With r2SCAN+U, we obtain for La4Ni3O8 [I4/mmm] a m*_DOS (electrons) of 2.7 m0, a Nc at 300 K of 1.1e+20 cm⁻³, a separation between the lowest conduction band and the next one of the same spin of 0.09 eV, a hole effective mass of 8.8 m0, a valence-band density-of-states effective mass of 7.2 m0 and a Nv at 300 K of 4.9e+20 cm⁻³. Calculations on Ag3NbI2F6 [C2/m] with r2SCAN yield a m*_DOS (electrons) of 8.5 m0, a Nc at 300 K of 6.2e+20 cm⁻³, an energy separation to the next conduction band of 0.01 eV, a hole effective mass of 1.1 m0, a valence-band density-of-states effective mass of 1.4 m0 and a Nv at 300 K of 4.4e+19 cm⁻³. Calculations on SrPuO3 [Imma] with r2SCAN yield a m*_DOS (electrons) of 10 m0, a Nc at 300 K of 8.4e+20 cm⁻³, a separation between the lowest conduction band and the next one of the same spin of 0.13 eV, a hole effective mass of 4.8 m0, a valence-band density-of-states effective mass of 7.9 m0 and a Nv at 300 K of 5.5e+20 cm⁻³. Calculations on KAg5Cl8 [P-1] with r2SCAN+rVV10 yield a m*_DOS (electrons) of 4.9 m0, a Nc at 300 K of 2.7e+20 cm⁻³, a separation between the lowest conduction band and the next one of the same spin of 3.08 eV, a hole effective mass of 2.4 m0, a valence-band density-of-states effective mass of 7.0 m0 and a Nv at 300 K of 4.7e+20 cm⁻³. With r2SCAN+rVV10, we obtain for C16H15BrN2O [P-1] a m*_DOS (electrons) of 7.5 m0, a Nc at 300 K of 5.1e+20 cm⁻³, an energy separation to the next conduction band of 0.01 eV, a hole effective mass of 6.2 m0, a valence-band density-of-states effective mass of 7.3 m0 and a Nv at 300 K of 4.9e+20 cm⁻³. Calculations on Sr2CaSb2 [P-3m1] with r2SCAN+rVV10 yield a m*_DOS (electrons) of 0.66 m0, a Nc at 300 K of 1.4e+19 cm⁻³, an energy separation to the next conduction band of 1.04 eV, a hole effective mass of 0.36 m0, a valence-band density-of-states effective mass of 0.57 m0 and a Nv at 300 K of 1.1e+19 cm⁻³. With r2SCAN+rVV10, we obtain for Fr2USe3 [Cmcm] a m*_DOS (electrons) of 10 m0, a Nc at 300 K of 8.2e+20 cm⁻³, a separation between the lowest conduction band and the next one of the same spin of 0.06 eV, a valence-band density-of-states effective mass of 22 m0, a Nv at 300 K of 2.7e+21 cm⁻³ and an energy offset ΔE to the next same-spin valence band of 0.18 eV. Calculations on Na3Pu2Cl8 [C2/m] with r2SCAN+rVV10 yield a m*_DOS (electrons) of 7.0 m0, a Nc at 300 K of 4.7e+20 cm⁻³, a separation between the lowest conduction band and the next one of the same spin of 0.36 eV, an energy separation to the opposite-spin conduction band minimum of 1.75 eV, a hole effective mass of 14 m0 and a valence-band density-of-states effective mass of 7.6 m0. With r2SCAN, we obtain for Na2Al2SnO6 [P-31m] a m*_DOS (electrons) of 0.43 m0, a Nc at 300 K of 7.2e+18 cm⁻³, an energy separation to the next conduction band of 3.45 eV, a hole effective mass of 5.7 m0, a valence-band density-of-states effective mass of 12 m0 and a Nv at 300 K of 1.1e+21 cm⁻³. With r2SCAN+U, we obtain for CrV(P2O7)2 [P1] a m*_DOS (electrons) of 5.4 m0, a Nc at 300 K of 3.1e+20 cm⁻³, a separation between the lowest conduction band and the next one of the same spin of 0.14 eV, an energy separation to the opposite-spin conduction band minimum of 0.11 eV, a hole effective mass of 4.2 m0 and a valence-band density-of-states effective mass of 3.4 m0. Calculations on C6H20BGaO [P-1] with r2SCAN+rVV10 yield a m*_DOS (electrons) of 1.0 m0, a Nc at 300 K of 2.6e+19 cm⁻³, an energy separation to the next conduction band of 0.52 eV, a hole effective mass of 19 m0, a valence-band density-of-states effective mass of 14 m0 and a Nv at 300 K of 1.3e+21 cm⁻³. With r2SCAN+U, we obtain for NaNdFeWO6 [P21] a m*_DOS (electrons) of 12 m0, a Nc at 300 K of 1.1e+21 cm⁻³, a separation between the lowest conduction band and the next one of the same spin of 0.00 eV, a hole effective mass of 7.7 m0, a valence-band density-of-states effective mass of 16 m0 and a Nv at 300 K of 1.5e+21 cm⁻³. With r2SCAN, we obtain for Cs3BaMg2H9 [P-3m1] a m*_DOS (electrons) of 1.1 m0, a Nc at 300 K of 2.9e+19 cm⁻³, an energy separation to the next conduction band of 0.66 eV, a hole effective mass of 1.0 m0, a valence-band density-of-states effective mass of 4.0 m0 and a Nv at 300 K of 2e+20 cm⁻³. With r2SCAN, we obtain for Be2GeSiAs4 [I-4] a m*_DOS (electrons) of 0.33 m0, a Nc at 300 K of 4.7e+18 cm⁻³, an energy separation to the next conduction band of 0.47 eV, a hole effective mass of 0.34 m0, a valence-band density-of-states effective mass of 0.94 m0 and a Nv at 300 K of 2.3e+19 cm⁻³. Calculations on Nb3PoBr7 [P3m1] with r2SCAN+rVV10 yield a m*_DOS (electrons) of 6.4 m0, a Nc at 300 K of 4.1e+20 cm⁻³, an energy separation to the next conduction band of 0.63 eV, a hole effective mass of 9.0 m0, a valence-band density-of-states effective mass of 11 m0 and a Nv at 300 K of 9.8e+20 cm⁻³. With r2SCAN, we obtain for K2Cu3RhF12 [C2] a m*_DOS (electrons) of 8.3 m0, a Nc at 300 K of 6e+20 cm⁻³, a separation between the lowest conduction band and the next one of the same spin of 0.80 eV, a hole effective mass of 37 m0, a valence-band density-of-states effective mass of 18 m0 and a Nv at 300 K of 2e+21 cm⁻³.